DFT results

Calculations on Se substituting for S (site 1 of 3) in Pb3Sn2S5 in C2/m (1 in 15) with DFT-LDA (remark: doubtful: it includes the strain energy of another functional's geometry) yield a substitution energy E_sub of 0.25 eV.
Calculations on F_O (site 3 of 8) in Hf2TiVO8 in #6 (substitution level 1/16) with WC (remark: doubtful: it includes the strain energy of another functional's geometry) yield a substitution energy E_sub of 0.13 eV.
With MACE-MPA-0 (machine-learned potential), we obtain for Sb_Se (site 2 of 2) in Zn5S2Se2Te in #44 (substitution level 1/6) a substitution energy E_sub of 2.15 eV.
With r2SCAN meta-GGA, we obtain for Cl_S in a sheet of TiSnSSe3 (substitution level 1/6) (remark: doubtful: it includes the strain energy of another functional's geometry) a substitution energy E_sub of -1.62 eV.
Calculations on Bi_As (site 4 of 5) in Ga3Al2As5 in #8 (substitution level 1/15) with PBE+D3(BJ) (remark: doubtful: it includes the strain energy of another functional's geometry) yield a substitution energy E_sub of 1.23 eV.
With RPBE+D3, we obtain for P_S in Janus SnSSe (substitution level 1/9) (remark: doubtful: it includes the strain energy of another functional's geometry) a substitution energy E_sub of 1.88 eV.
With DFT (PBE), we obtain for Ag_Li in LiBC in #194 (substitution level 1/18) a substitution energy E_sub of 2.93 eV.
With DFT-LDA, we obtain for P_S (site 1 of 2) in Mo4S2Se5Te in #156 (substitution level 1/6) (remark: doubtful: it includes the strain energy of another functional's geometry) a substitution energy E_sub of 1.57 eV.
Calculations on Se_Te in InTe in #225 (substitution level 1/16) with DFT (PBE) yield a substitution energy E_sub of -0.18 eV.
With SevenNet-l3i5 (machine-learned potential), we obtain for Ga_Sn in Ti6BSn2 in #189 (substitution level 1/6) a substitution energy E_sub of -0.07 eV.
Calculations on Cl_S (site 1 of 3) in Be2Zn4S3Se3 in #1 (substitution level 1/9) with PW91 (remark: doubtful: it includes the strain energy of another functional's geometry) yield a substitution energy E_sub of 1.72 eV.
Calculations on Sb_Pb (site 1 of 3) in Pb5SSe4 in #12 (substitution level 1/15) with MACE-MPA-0 (machine-learned potential) yield a substitution energy E_sub of 0.94 eV.
Calculations on Zr_Ti (site 2 of 2) in LiTi3S6 in #164 (substitution level 1/9) with MACE-MPA-0 (machine-learned potential) (remark: doubtful: it includes the strain energy of another functional's geometry) yield a substitution energy E_sub of -0.46 eV.
With MACE-MPA-0 (machine-learned potential), we obtain for Cu_Mg in MgF2 in #74 (substitution level 1/8) a substitution energy E_sub of 6.33 eV.
Calculations on Cl substituting for C in Hf2TiCN2 in P3m1 (1 in 4) with DFT (PBEsol) (remark: doubtful) yield a substitution energy E_sub of 1.77 eV.
Calculations on Au_Ni in NiIn2 in #140 (substitution level 1/8) with PET-OMat-S (machine-learned potential) yield a substitution energy E_sub of 0.10 eV.
Calculations on Ti substituting for In (site 2 of 3) in In3Al2N5 in R3m (1 in 12) with DFT (PBE) (remark: doubtful) yield a substitution energy E_sub of -2.75 eV.
Calculations on Al_Si in HfSiC2 in #160 (substitution level 1/7) with r2SCAN meta-GGA (remark: doubtful: it includes the strain energy of another functional's geometry) yield a substitution energy E_sub of 0.71 eV.
With PBE+D3(BJ), we obtain for Bi substituting for Sn in SnSi5C6 in Cm (1 in 4) (remark: doubtful: it includes the strain energy of another functional's geometry) a substitution energy E_sub of 2.85 eV.
Calculations on Sb_Si in MoSiC2 in #186 (substitution level 1/8) with r2SCAN meta-GGA yield a substitution energy E_sub of 2.99 eV.
Calculations on Co substituting for Si (site 1 of 3) in Ni4GeSi3 in Pm (1 in 12) with r2SCAN meta-GGA (remark: doubtful: it includes the strain energy of another functional's geometry) yield a substitution energy E_sub of 1.54 eV.
Calculations on P_Ge in 2H-SiGe (substitution level 1/24) with DFT (PBEsol) (remark: doubtful) yield a substitution energy E_sub of 0.25 eV.
Calculations on Al substituting for Co in CoCuSi2 in Pmc21 (1 in 8) with SevenNet-0 (machine-learned potential) (remark: doubtful: it relaxed to a cell whose proportions differ from the given one's by over 8%) yield a substitution energy E_sub of 1.45 eV.
Calculations on Bi_Zr in HfZrSnS6 in #156 (substitution level 1/4) with r²SCAN+rVV10 (remark: doubtful: it includes the strain energy of another functional's geometry) yield a substitution energy E_sub of 5.55 eV.